DFT results

ωB97X-D3(BJ) run on gaseous [(TaCl5)2]⁻, doublet, anion of: tantalum pentachloride dimer finished: Ta-Ta internuclear distance = 3.822 Å, minimum Ta-Cl distance = 2.306 Å